Task: estimate the r²SCAN result for Sn substituting for Sb in Ba2SrPt3Sb3 (space group R32) (1 in 12).
Answer: average DOS within approximately ±0.4 eV of the Fermi level 0.519 states/eV per atom

Task: estimate the r2SCAN+rVV10 result for a neutral H interstitial in PtTe2 (space group P-3m1) (27-atom cell).
Answer: average DOS within approximately ±0.4 eV of the Fermi level 0.353 states/eV per atom

Task: estimate the LDA result for a neutral Ti vacancy in Ti4H5 (space group P-42m) (36-atom cell).
Answer: average DOS within approximately ±0.4 eV of the Fermi level 0.554 states/eV per atom

Task: estimate the GGA-PBE result for a neutral In vacancy (next to 4 As) in In2GaAs2Sb (space group P3m1) (24-atom cell).
Answer: average DOS within approximately ±0.4 eV of the Fermi level 0.360 states/eV per atom

Q: What does LDA give for a neutral Sr interstitial in Sr4PtAu3As4 (space group P63/mmc) (24-atom cell) (remark: doubtful)?
A: The average DOS within approximately ±0.4 eV of the Fermi level is 0.218 states/eV per atom.

Task: estimate the vdW-DF result for Au_Ni in L12 Ni3Pd (4.17% Au doping).
Answer: average DOS within approximately ±0.4 eV of the Fermi level 1.537 states/eV per atom, spin polarization near the Fermi level -64.92 %, net magnetic moment of the simulation cell (spin only) 17.23 Bohr magnetons and largest single-site spin moment (m_max) 0.686 Bohr magnetons

Task: estimate the AM05 result for GaSe (space group P63/mmc, no. 194).
Answer: average DOS within approximately ±0.4 eV of the Fermi level 0.292 states/eV per atom

Q: What does r2SCAN+rVV10 give for ReCrO6 (space group P21/m, no. 11) (remark: doubtful)?
A: The average DOS within approximately ±0.4 eV of the Fermi level is 0.247 states/eV per atom.

Q: What does r2SCAN+rVV10+SOC give for a neutral La interstitial in La5Sb3 (space group P63/mcm) (32-atom cell)?
A: The average DOS within approximately ±0.4 eV of the Fermi level is 0.922 states/eV per atom.

Q: What does GGA-PBEsol give for PtInGa (space group F-43m)?
A: The average DOS within approximately ±0.4 eV of the Fermi level is 0.434 states/eV per atom.

Q: What does PBE+D3 give for V_Cd^{×} in CdSiAs2 (space group R3m, no. 160) (28 atoms/cell)?
A: The average DOS within approximately ±0.4 eV of the Fermi level is 0.320 states/eV per atom.

Task: estimate the r²SCAN result for A15 SnZr3 (space group Pm-3n, no. 223).
Answer: average DOS within approximately ±0.4 eV of the Fermi level 1.228 states/eV per atom

Q: What does GGA-PBEsol give for Vac_Sb^{×} in half-Heusler CoVSb (24 atoms/cell) (remark: doubtful)?
A: The average DOS within approximately ±0.4 eV of the Fermi level is 0.737 states/eV per atom and the spin polarization near the Fermi level is 40.93 %.

Q: What does PBE+D3(BJ) give for Zr_Ti^{×} in TiZrSe4 (space group P2/m, no. 10) (24 atoms/cell)?
A: The average DOS within approximately ±0.4 eV of the Fermi level is 0.240 states/eV per atom.

Task: estimate the r²SCAN result for Sn4Cu3Au (space group P2/m, no. 10).
Answer: average DOS within approximately ±0.4 eV of the Fermi level 0.342 states/eV per atom

Q: What does LDA give for a neutral H interstitial in delta-MoN (space group P63mc) (32-atom cell)?
A: The average DOS within approximately ±0.4 eV of the Fermi level is 0.401 states/eV per atom.

Q: What does r2SCAN+D3(BJ) give for V_Se^{×} (site 1 of 4) in W3NbSe8 (space group Pmm2, no. 25) (24 atoms/cell)?
A: The average DOS within approximately ±0.4 eV of the Fermi level is 0.281 states/eV per atom.

Q: What does r²SCAN give for FeCuLi4Cl8 (space group C2/m, no. 12)?
A: The average DOS within approximately ±0.4 eV of the Fermi level is 0.137 states/eV per atom, the spin polarization near the Fermi level is -91.00 % and the largest single-site spin moment (m_max) is 3.735 Bohr magnetons.

Task: estimate the LDA result for Ta2Si (space group I4/mcm, no. 140).
Answer: average DOS within approximately ±0.4 eV of the Fermi level 0.604 states/eV per atom

Q: What does GGA-PBE give for face-centered cubic Pb (remark: doubtful)?
A: The average DOS within approximately ±0.4 eV of the Fermi level is 0.510 states/eV per atom.

Q: What does GGA-PBEsol give for Au5Cu3 (space group I4/mmm, no. 139)?
A: The average DOS within approximately ±0.4 eV of the Fermi level is 0.290 states/eV per atom.

Task: estimate the LDA result for Ta2N (space group P-31m, no. 162).
Answer: average DOS within approximately ±0.4 eV of the Fermi level 0.359 states/eV per atom

Task: estimate the rev-vdW-DF2 result for a neutral S-on-Se antisite (site 3 of 3) in Pt4S4Se3Te (space group P1) (24-atom cell).
Answer: average DOS within approximately ±0.4 eV of the Fermi level 0.211 states/eV per atom

Task: estimate the rev-vdW-DF2 result for Nb_W^{×} in MoW2NbSe8 (space group P-6m2, no. 187) (36 atoms/cell).
Answer: average DOS within approximately ±0.4 eV of the Fermi level 0.351 states/eV per atom

Task: estimate the r²SCAN result for V_Ge^{×} (site 1 of 2) in Si7C5Ge2 (space group P1, no. 1) (28 atoms/cell).
Answer: average DOS within approximately ±0.4 eV of the Fermi level 0.122 states/eV per atom

Q: What does PBE+D3 give for Ge2SSe3 (space group P3m1, no. 156)?
A: The average DOS within approximately ±0.4 eV of the Fermi level is 0.247 states/eV per atom.

Task: estimate the WC result for Al4NiRhRu2 (space group R-3m, no. 166).
Answer: average DOS within approximately ±0.4 eV of the Fermi level 0.220 states/eV per atom

Task: estimate the r²SCAN result for V_N^{×} (site 2 of 2) in MoTaN2 (space group P-3m1, no. 164) (32 atoms/cell).
Answer: average DOS within approximately ±0.4 eV of the Fermi level 0.423 states/eV per atom

Q: What does GGA-PBEsol give for TiN (space group I4/mmm, no. 139) (biaxially strained by -4.5% in the (001) plane)?
A: The average DOS within approximately ±0.4 eV of the Fermi level is 0.352 states/eV per atom.

Q: What does GGA-PBEsol give for Cu3O4 (space group Fd-3m)?
A: The average DOS within approximately ±0.4 eV of the Fermi level is 0.869 states/eV per atom, the spin polarization near the Fermi level is 18.28 % and the largest single-site spin moment (m_max) is 0.456 Bohr magnetons.

Q: What does LDA give for Al2TaTi (space group Amm2, no. 38)?
A: The average DOS within approximately ±0.4 eV of the Fermi level is 0.669 states/eV per atom.

Q: What does optB88-vdW give for Ga substituting for W in NbWS2Te2 (space group P-6m2) (1 in 4)?
A: The average DOS within approximately ±0.4 eV of the Fermi level is 0.458 states/eV per atom.